Simulation summary

ωB97M-V/SMD//B3LYP-D4 gives the first transition state in the aqueous oxidation of the Ge-Ge bond of Ge(GeH3)(OH)2-GeH3 (a cluster model of germanium) by ClO⁻ (3 further explicit waters, etchant at 1 mol/L, multistep oxidation; at this point: Ge-O forms) a bond order (Wiberg) of the Ge–Ge linkage to the departing fragment of 0.93, a charge of the central Ge in Knizia's intrinsic atomic orbital scheme of 0.91 e, a q_IAO(leaving Ge) of 0.26 e and a WBI of the forming Ge–O bond of 0.11. ωB97M-V/SMD//B3LYP-D4 predicts that the first transition state in the aqueous cleavage of the Ge-Ge bond of GeH(GeH3)(SiH3)-GeH3 (a cluster model of SiGe) by OH⁻ (3 further explicit waters, etchant at 1 mol/L, direct path with no adduct; at this point: Ge-O forms, Ge-Ge breaks and H transfer) has a bond order (Wiberg) of the Ge–Ge linkage to the departing fragment of 0.66, a charge of the central Ge in Knizia's intrinsic atomic orbital scheme of 0.26 e, a q_IAO(leaving Ge) of -0.05 e and a WBI of the forming Ge–O bond of 0.33. ωB97M-V/SMD//B3LYP-D4 gives the first intermediate in the aqueous cleavage of the Ge-Ge bond of Ge(GeH3)(OH)2-GeH3 (a cluster model of germanium) by OH⁻ (3 further explicit waters, etchant at 1 mol/L, associative path; at this point: adduct) a bond order (Wiberg) of the Ge–Ge linkage to the departing fragment of 0.91, a charge of the central Ge in Knizia's intrinsic atomic orbital scheme of 0.94 e and a q_IAO(leaving Ge) of 0.21 e. ωB97M-V/SMD//B3LYP-D4 predicts that the transition state in the aqueous oxidation of the Ge-Ge bond of GeH(GeH3)2-GeH3 (a cluster model of germanium) by peracetic acid (3 further explicit waters, etchant at 1 mol/L, one-step oxidation; at this point: 2 Ge-O bonds form, Ge-Ge breaks and O-O breaks) (remark: probably too high, as this functional overestimates saddles with a long O-O bond) has a bond order (Wiberg) of the Ge–Ge linkage to the departing fragment of 0.72, a charge of the central Ge in Knizia's intrinsic atomic orbital scheme of 0.12 e, a q_IAO(leaving Ge) of 0.37 e and a WBI of the forming Ge–O bond of 0.21. ωB97M-V/SMD//B3LYP-D4 gives the third transition state in the aqueous oxidation of the Ge-Ge bond of GeF3-GeH3 (a cluster model of germanium) by HO2⁻ (3 further explicit waters, etchant at 1 mol/L, multistep oxidation; at this point: Ge-O breaks and 2 H transfers) a bond order (Wiberg) of the Ge–Ge linkage to the departing fragment of 0.87, a charge of the central Ge in Knizia's intrinsic atomic orbital scheme of 1.43 e and a q_IAO(leaving Ge) of 0.20 e. ωB97M-V/SMD//B3LYP-D4 gives the intermediate in the aqueous oxidation of the Ge-Ge bond of GeH2(OH)-GeH3 (a cluster model of germanium) by peracetic acid (3 further explicit waters, etchant at 1 mol/L, multistep oxidation; at this point: adduct) a bond order (Wiberg) of the Ge–Ge linkage to the departing fragment of 0.97, a charge of the central Ge in Knizia's intrinsic atomic orbital scheme of 0.65 e and a q_IAO(leaving Ge) of 0.26 e. ωB97M-V/SMD//B3LYP-D4 predicts that the second transition state in the aqueous cleavage of the Ge-Ge bond of Ge(GeH3)2(OH)-GeH3 (a cluster model of germanium) by OH⁻ (3 further explicit waters, etchant at 1 mol/L, associative path; at this point: Ge-Ge breaks) has a bond order (Wiberg) of the Ge–Ge linkage to the departing fragment of 0.10, a charge of the central Ge in Knizia's intrinsic atomic orbital scheme of 0.88 e and a q_IAO(leaving Ge) of -0.39 e. ωB97M-V/SMD//B3LYP-D4 gives the intermediate in the aqueous oxidation of the Ge-Ge bond of Ge(GeH3)(OH)2-GeH3 (a cluster model of germanium) by ClO⁻ (3 further explicit waters, etchant at 1 mol/L, multistep oxidation; at this point: adduct) a bond order (Wiberg) of the Ge–Ge linkage to the departing fragment of 0.91, a charge of the central Ge in Knizia's intrinsic atomic orbital scheme of 0.91 e and a q_IAO(leaving Ge) of 0.23 e. ωB97M-V/SMD//B3LYP-D4 gives the transition state in the aqueous oxidation of the Ge-Ge bond of GeH2(GeH3)-GeH3 (a cluster model of germanium) by H2O2 (3 further explicit waters, etchant at 1 mol/L, one-step oxidation; at this point: 2 Ge-O bonds form, Ge-Ge breaks, O-O breaks and 4 H transfers) (remark: probably too high, as this functional overestimates saddles with a long O-O bond) a bond order (Wiberg) of the Ge–Ge linkage to the departing fragment of 0.65, a charge of the central Ge in Knizia's intrinsic atomic orbital scheme of 0.28 e, a q_IAO(leaving Ge) of 0.39 e and a WBI of the forming Ge–O bond of 0.27. ωB97M-V/SMD//B3LYP-D4 gives the first transition state in the aqueous cleavage of the Ge-Ge bond of Ge(GeH3)(OH)2-GeH3 (a cluster model of germanium) by HF with acetic acid (3 further explicit waters, etchant at 1 mol/L, its parts already together, associative path; at this point: Ge-F forms and 2 H transfers) a bond order (Wiberg) of the Ge–Ge linkage to the departing fragment of 0.94, a charge of the central Ge in Knizia's intrinsic atomic orbital scheme of 0.88 e, a q_IAO(leaving Ge) of 0.29 e and a WBI of the forming Ge–F bond of 0.06. ωB97M-V/SMD//B3LYP-D4 gives the second transition state in the aqueous cleavage of the Ge-Ge bond of Ge(OH)3-GeH3 (a cluster model of germanium) by water (3 further explicit waters, in pure water, associative path; at this point: Ge-Ge breaks) a bond order (Wiberg) of the Ge–Ge linkage to the departing fragment of 0.09, a charge of the central Ge in Knizia's intrinsic atomic orbital scheme of 1.76 e and a q_IAO(leaving Ge) of -0.40 e. ωB97M-V/SMD//B3LYP-D4 predicts that the first transition state in the aqueous cleavage of the Ge-Ge bond of GeH(OH)2-GeH3 (a cluster model of germanium) by water (3 further explicit waters, in pure water, direct path with no adduct; at this point: Ge-O forms, Ge-Ge breaks and H transfer) has a bond order (Wiberg) of the Ge–Ge linkage to the departing fragment of 0.17, a charge of the central Ge in Knizia's intrinsic atomic orbital scheme of 1.45 e, a q_IAO(leaving Ge) of -0.38 e and a WBI of the forming Ge–O bond of 0.69.